Calculated properties

Q: What does GGA-PBEsol give for a (110) film of MgScGa (about 9 Å thick, with Y for the outermost Sc)?
A: The mean NN distance is 2.745 Å, the height difference Δz between the highest and lowest atoms is 7.191 Å and the substituent–host NN distance in the slab is 2.842 Å.

Q: What does GGA-PBEsol give for Ni at the Ir position in hexagonal CoIrRu₂ in P6̄m2 (25% Ni doping) (remark: doubtful)?
A: The total magnetization of the cell is 3.276 μ_B.

Q: What does GGA-PBEsol give for a thin film exposing the (100) face of CuPd₂Hf (~8 Å thick ({110} of the parent tetragonal lattice), outermost Cu replaced by Li)?
A: The average DOS within approximately ±0.2 eV of the Fermi level is 0.801 states/eV per atom.

Q: What does HSE give for a (100) slab of tetragonal Ni₃Mn in I4/mmm (7.0 Å thick) (remark: doubtful: it includes the strain energy of another functional's geometry)?
A: The surface energy per unit area is 1.72 J/m².

Task: estimate the vdW-DF-C09 result for neutral interstitial Hf in rhombohedral VZrHfS₆ in R3 (36-atom supercell).
Answer: average DOS within approximately ±0.4 eV of the Fermi level 0.394 states/eV per atom, spin polarisation in the vicinity of the Fermi level 86.45 %, total magnetization of the cell 7.984 μ_B and highest spin magnetic moment among all atomic sites 1.671 μ_B

Task: estimate the r2SCAN+rVV10 result for a neutral Sn vacancy in Zr2Ni2Sn in P42/mnm (40-atom cell).
Answer: average DOS within approximately ±0.4 eV of the Fermi level 0.604 states/eV per atom

Q: What does GGA-PBEsol give for a neutral Si antisite on the Ge site (next to 2 Ge and 2 Si) in tetragonal Ge₄SiC in I4̄m2 (30-atom cell, μ_i = μ_i(pure element))?
A: The formation enthalpy is -0.08 eV.

Task: estimate the r²SCAN result for a (112̄0) slab of rhombohedral FeCuSb in R3m (4.1 Å thick).
Answer: magnetization M 1.14 μB/atom

Task: estimate the r²SCAN result for Sr at the Mo position in monoclinic Al₅Mo in C2/c (sublattice concentration 1/6).
Answer: unit-cell edge length a 8.629 Å, lattice constant b 4.977 Å, unit-cell edge length c 9.338 Å, average distance from the dopant site to its 12 nearest neighbors 2.943 Å and relative change in volume per atom 4.907 %

Task: estimate the optB88-vdW result for Mo4Cr9 in R-3m (remark: doubtful: it includes the strain energy of another functional's geometry).
Answer: formation enthalpy 0.11 eV/atom

Task: estimate the HSE result for tetragonal GaFeZr₄ in P4/mcc (remark: doubtful: it includes the strain energy of another functional's geometry).
Answer: formation enthalpy -0.08 eV/atom

Q: What does HSE give for tetragonal NiIrCaP₂ in I4̄m2 (remark: doubtful: it includes the strain energy of another functional's geometry)?
A: The formation enthalpy is -0.84 eV/atom.